According to r²SCAN+rVV10, Ru at an interstitial site in monoclinic As2Se3 (C2/m) (remark: this charge state isn't settled) has a nearest-neighbor Ru-As distance (charge state -2) of 2.35 Å and a nearest-neighbor Ru-As distance (charge state -4) of 2.25 Å.

At the DFT-r2SCAN level, Ru substituting for Al in CuAu-ordered GaAlAs2 (P-4m2) (ordered alloy) shows a nearest-neighbor Ru-As distance (charge state +1) of 2.37 Å, an off-center displacement of Ru (charge state +1) of 0.04 Å, a nearest-neighbor Ru-As distance (charge state 0) of 2.39 Å, an off-center displacement of Ru (charge state 0) of 0.07 Å, a nearest-neighbor Ru-As distance (charge state -2) of 2.42 Å and an off-center displacement of Ru (charge state -2) of 0.00 Å.